Simulation summary

formula & space group & case & method & remark & result \\
\hline
MgHN & Ama2, orthorhombic & (110) face, 7.0 Å thick film & HISS & - & E_vac − E_VBM 5.7 eV \\
Ga5As4Sb & I-4m2 & (100) surface, 8.1 Å film & SevenNet-0 (machine-learned potential) & - & specific surface energy 0.5 J/m² \\
KNdW2O8 & C2/m, monoclinic & neutral tungsten vacancy (4-fold site), supercell size: 24 atoms, reference: pure elements & DFT (PBEsol) & - & ΔEf 12.3 eV \\
Ga3Al4BN8 & Cm & neutral Ga-on-Al antisite (site 2 of 3), 32-atom cell, from the pure elements & r2SCAN+D3(BJ) & - & ΔEf 2.0 eV \\
TaPdTe2 & P21/c & sheet, 1 layer & vdW-DF3-opt2 & doubtful: it includes the strain energy of another functional's geometry & heat of formation -0.2 eV atom⁻¹ \\
Y3RhPd2In2Sn & Amm2, orthorhombic & (010) face, 13.2 Å thick film & HSE06 hybrid DFT & - & work function Φ 3.5 eV \\
Pb4SSeTe2 & C2/m, monoclinic & (010) face, 4.4 Å thick film & DFT-LDA & - & E_vac − E_CBM 3.5 eV \\
Mg2Zn2SnSiO8 & C2/m, monoclinic & - & r2SCAN meta-GGA & - & calculated bandgap energy 2.6 eV \\
LaZr8 & I4/mmm, tetragonal & neutral helium interstitial, 27-atom host supercell & DFT (PBEsol) & - & mean density of states in a window of roughly ±0.4 eV centred on EF 1.264 states/eV per atom \\
AlTe & C2/m, monoclinic & two-dimensional (2D) nanosheet, thickness of 2 layers & r2SCAN+D3(BJ) & - & cleavage energy Ecl 0.2 J/m² \\
AsTe & C2/m, monoclinic & - & HSE06+D3(BJ) & - & calculated bandgap energy 0.0 eV \\
NbW2Rh3Al6 & Cmmm, orthorhombic & - & PET-OMat-S (machine-learned potential) & - & V/N 15 Å³ per atom \\